Calculations on Cd3Mg2Se5 (R-3m, no. 166) (+3.6% shear strain between [1-100] and [11-20]) with HSE06 hybrid DFT yield a calculated lowest direct bandgap of 1.443 eV, a strain-induced change in total energy of 3.320 meV/atom and a σ_shear of 1.342 GPa.
With evGW0@r²SCAN, we obtain for Sn2GeSi (R3m, no. 160) a calculated lowest direct bandgap of 0.632 eV.
As measured, B (amorphous) has a smallest direct gap of 2.08 eV (298 K, onset of direct absorption, tentative assignment, 0.37 um film, optical absorption). With OFR2, we obtain for alpha-rhombohedral B (+1.2% biaxial strain in the (0001) plane) a calculated lowest direct bandgap of 2.060 eV.
Calculations on Al3GaIn2N6 (P3m1, no. 156) with SOGGA yield a calculated lowest direct bandgap of 0.714 eV.